Crystal  Space group  Functional  Result
VWP2  Pmc2_1, no. 26  r2SCAN  V-site Vzz 2.61 ×10²¹ V/m²; asymmetry parameter of the electric field gradient at V 0.82; magnitude of CQ(V) 3.28 MHz; position of the highest-frequency peak in the vanadium NQR spectrum 0.654 MHz; W-site Vzz 17.2 ×10²¹ V/m²; asymmetry parameter of the electric field gradient at W 0.29
Ce2ScB6C3  P6/mmm, no. 191  r2SCAN  Sc-site Vzz -0.06 ×10²¹ V/m²; asymmetry parameter of the electric field gradient at Sc 0.00; magnitude of CQ(Sc) 0.301 MHz; position of the highest-frequency peak in the scandium NQR spectrum 0.065 MHz; B-site Vzz 1.17 ×10²¹ V/m²; asymmetry parameter of the electric field gradient at B 0.76
Ra2Pb3O8  C2/m  r2SCAN  Ra-site Vzz -30.3 ×10²¹ V/m²; asymmetry parameter of the electric field gradient at Ra 0.60
Ba2Mn2TiSi2O9(PO4)  P-1  r2SCAN+U  Ti-site Vzz 6.03 ×10²¹ V/m²; asymmetry parameter of the electric field gradient at Ti 0.29; magnitude of CQ(Ti) 36.0 MHz; position of the highest-frequency peak in the titanium NQR spectrum 7.65 MHz; P-site Vzz -1.00 ×10²¹ V/m²; asymmetry parameter of the electric field gradient at P 0.37
LiPbInBr4  P2_1/m, no. 11  r2SCAN+rVV10  Li-site Vzz -0.023 ×10²¹ V/m²; asymmetry parameter of the electric field gradient at Li 0.20; magnitude of CQ(Li) 0.022 MHz; position of the highest-frequency peak in the lithium NQR spectrum 0.011 MHz; Pb-site Vzz 14.0 ×10²¹ V/m²; asymmetry parameter of the electric field gradient at Pb 0.55
Mg2Rh2IrZn5  P4/mbm  r2SCAN  Mg-site Vzz -3.53 ×10²¹ V/m²; asymmetry parameter of the electric field gradient at Mg 0.89; magnitude of CQ(Mg) 17.0 MHz; position of the highest-frequency peak in the magnesium NQR spectrum 4.57 MHz; Rh-site Vzz -4.29 ×10²¹ V/m²; asymmetry parameter of the electric field gradient at Rh 0.65
Li2Ta2Ir2GaAl  P-4m2, no. 115  r2SCAN  Li-site Vzz 0.00 ×10²¹ V/m²; Ga-site Vzz 0.21 ×10²¹ V/m²; asymmetry parameter of the electric field gradient at Ga 0.00; magnitude of CQ(Ga) 0.852 MHz; position of the highest-frequency peak in the gallium NQR spectrum 0.426 MHz; Al-site Vzz -0.062 ×10²¹ V/m²
YNi2Ga3  P6/mmm, no. 191  r2SCAN  Y-site Vzz 6.37 ×10²¹ V/m²; asymmetry parameter of the electric field gradient at Y 0.00; Ni-site Vzz 1.56 ×10²¹ V/m²; asymmetry parameter of the electric field gradient at Ni 0.00; magnitude of CQ(Ni) 6.12 MHz; position of the highest-frequency peak in the nickel NQR spectrum 3.06 MHz
SrCa2Ga2Al2  R-3m, no. 166  r2SCAN  Al-site Vzz 1.09 ×10²¹ V/m²; asymmetry parameter of the electric field gradient at Al 0.00; magnitude of CQ(Al) 3.86 MHz; position of the highest-frequency peak in the aluminum NQR spectrum 1.16 MHz
MnGaGe  P4/nmm, no. 129  r2SCAN  Mn-site Vzz -0.82 ×10²¹ V/m²; asymmetry parameter of the electric field gradient at Mn 0.00; magnitude of CQ(Mn) 6.55 MHz; position of the highest-frequency peak in the manganese NQR spectrum 1.96 MHz; Ga-site Vzz -6.27 ×10²¹ V/m²; asymmetry parameter of the electric field gradient at Ga 0.00
Li2PbZrF8  I-4, no. 82  r2SCAN  Pb-site Vzz -2.85 ×10²¹ V/m²; asymmetry parameter of the electric field gradient at Pb 0.00; Zr-site Vzz 0.32 ×10²¹ V/m²; asymmetry parameter of the electric field gradient at Zr 0.00; magnitude of CQ(Zr) 1.37 MHz; position of the highest-frequency peak in the zirconium NQR spectrum 0.411 MHz
indium triphosphide  R-3m, no. 166  r2SCAN  In-site Vzz 5.90 ×10²¹ V/m²; asymmetry parameter of the electric field gradient at In 0.00; magnitude of CQ(In) 110 MHz; position of the highest-frequency peak in the indium NQR spectrum 18.3 MHz; P-site Vzz -5.07 ×10²¹ V/m²; asymmetry parameter of the electric field gradient at P 0.94
Hf2SnP  P6_3/mmc, no. 194  r2SCAN  Hf-site Vzz -3.06 ×10²¹ V/m²; asymmetry parameter of the electric field gradient at Hf 0.00; magnitude of CQ(Hf) 249 MHz; position of the highest-frequency peak in the hafnium NQR spectrum 53.4 MHz; Sn-site Vzz -20.0 ×10²¹ V/m²; asymmetry parameter of the electric field gradient at Sn 0.00
BaSrTaN3  C2/c  r2SCAN  Ba-site Vzz -8.97 ×10²¹ V/m²; asymmetry parameter of the electric field gradient at Ba 0.39; magnitude of CQ(Ba) 51.2 MHz; position of the highest-frequency peak in the barium NQR spectrum 26.2 MHz; Sr-site Vzz 7.49 ×10²¹ V/m²; asymmetry parameter of the electric field gradient at Sr 0.67
Np(HF2)F4  C2/m, no. 12  r2SCAN+rVV10  H-site Vzz 1.07 ×10²¹ V/m²; asymmetry parameter of the electric field gradient at H 0.07; magnitude of CQ(H) 0.074 MHz; position of the highest-frequency peak in the hydrogen NQR spectrum 0.057 MHz
α-cesium molybdate  -  r2SCAN  Mo-site Vzz 1.34 ×10²¹ V/m²; asymmetry parameter of the electric field gradient at Mo 0.42; magnitude of CQ(Mo) 0.712 MHz; position of the highest-frequency peak in the molybdenum NQR spectrum 0.207 MHz
nickel(III) phosphate  Pna2_1, no. 33  r2SCAN+U  Ni-site Vzz 2.74 ×10²¹ V/m²; asymmetry parameter of the electric field gradient at Ni 0.95; magnitude of CQ(Ni) 10.7 MHz; position of the highest-frequency peak in the nickel NQR spectrum 6.13 MHz; P-site Vzz -0.28 ×10²¹ V/m²; asymmetry parameter of the electric field gradient at P 0.81
KPbSnBr6  P-31c, no. 163  r2SCAN+rVV10  K-site Vzz 0.128 ×10²¹ V/m²; asymmetry parameter of the electric field gradient at K 0.00; magnitude of CQ(K) 0.186 MHz; position of the highest-frequency peak in the potassium NQR spectrum 0.093 MHz; Pb-site Vzz 3.94 ×10²¹ V/m²; asymmetry parameter of the electric field gradient at Pb 0.00
BaAgAsTe3  P2_1/m, no. 11  r2SCAN+rVV10  As-site Vzz -6.25 ×10²¹ V/m²; asymmetry parameter of the electric field gradient at As 0.67; magnitude of CQ(As) 47.0 MHz; position of the highest-frequency peak in the arsenic NQR spectrum 25.2 MHz
HfZrPdCu  Amm2, no. 38  r2SCAN  Cu-site Vzz 4.16 ×10²¹ V/m²; asymmetry parameter of the electric field gradient at Cu 0.17; magnitude of CQ(Cu) 22.1 MHz; position of the highest-frequency peak in the copper NQR spectrum 11.1 MHz
Ag2BiScSe4  P2/m  r2SCAN  Bi-site Vzz 2.27 ×10²¹ V/m²; asymmetry parameter of the electric field gradient at Bi 0.65; magnitude of CQ(Bi) 23.2 MHz; position of the highest-frequency peak in the bismuth NQR spectrum 3.73 MHz; Sc-site Vzz 0.52 ×10²¹ V/m²; asymmetry parameter of the electric field gradient at Sc 0.29
LaPd3Ga2  P6/mmm, no. 191  r2SCAN  La-site Vzz 5.26 ×10²¹ V/m²; asymmetry parameter of the electric field gradient at La 0.00; magnitude of CQ(La) 26.2 MHz; position of the highest-frequency peak in the lanthanum NQR spectrum 5.61 MHz; Pd-site Vzz -3.88 ×10²¹ V/m²; asymmetry parameter of the electric field gradient at Pd 0.68
Ni3Te2  Ibam  r2SCAN  Te-site Vzz -6.72 ×10²¹ V/m²; asymmetry parameter of the electric field gradient at Te 0.70
BaRu2Ga2B  P4/mmm, no. 123  r2SCAN  B-site Vzz 1.92 ×10²¹ V/m²; asymmetry parameter of the electric field gradient at B 0.00; magnitude of CQ(B) 1.88 MHz; position of the highest-frequency peak in the boron NQR spectrum 0.941 MHz
Na3LaPu2Te6  C2/m, no. 12  r2SCAN+rVV10  La-site Vzz 2.14 ×10²¹ V/m²; asymmetry parameter of the electric field gradient at La 0.02; magnitude of CQ(La) 10.6 MHz; position of the highest-frequency peak in the lanthanum NQR spectrum 2.28 MHz
Y6C2NSe3  C2/m, no. 12  r2SCAN  C-site Vzz 0.22 ×10²¹ V/m²; asymmetry parameter of the electric field gradient at C 0.01; N-site Vzz 0.23 ×10²¹ V/m²; asymmetry parameter of the electric field gradient at N 0.07; magnitude of CQ(N) 0.113 MHz; position of the highest-frequency peak in the nitrogen NQR spectrum 0.086 MHz
Na3YU2Te6  C2/m, no. 12  r2SCAN+rVV10  Y-site Vzz -0.29 ×10²¹ V/m²; asymmetry parameter of the electric field gradient at Y 0.44
Rb2NaAlO3  C2/m, no. 12  r2SCAN  Na-site Vzz -0.60 ×10²¹ V/m²; asymmetry parameter of the electric field gradient at Na 0.61; magnitude of CQ(Na) 1.52 MHz; position of the highest-frequency peak in the sodium NQR spectrum 0.806 MHz; Al-site Vzz 3.10 ×10²¹ V/m²; asymmetry parameter of the electric field gradient at Al 0.12
C8H3Cl2CuNO4  P21/c  r2SCAN+rVV10  Cu-site Vzz -16.5 ×10²¹ V/m²; asymmetry parameter of the electric field gradient at Cu 0.25; magnitude of CQ(Cu) 87.9 MHz; position of the highest-frequency peak in the copper NQR spectrum 44.4 MHz; N-site Vzz -5.69 ×10²¹ V/m²; asymmetry parameter of the electric field gradient at N 0.02
FeB4  Immm  r2SCAN  Fe-site Vzz -5.72 ×10²¹ V/m²; asymmetry parameter of the electric field gradient at Fe 0.28; B-site Vzz 1.25 ×10²¹ V/m²; asymmetry parameter of the electric field gradient at B 0.75; magnitude of CQ(B) 1.23 MHz; position of the highest-frequency peak in the boron NQR spectrum 0.670 MHz
YSc3Te6  P2_1/m, no. 11  r2SCAN+rVV10  Y-site Vzz -1.36 ×10²¹ V/m²; asymmetry parameter of the electric field gradient at Y 0.75
Li4ZnN3H3  Imm2, no. 44  r2SCAN  Zn-site Vzz -3.68 ×10²¹ V/m²; asymmetry parameter of the electric field gradient at Zn 0.19; magnitude of CQ(Zn) 10.9 MHz; position of the highest-frequency peak in the zinc NQR spectrum 3.23 MHz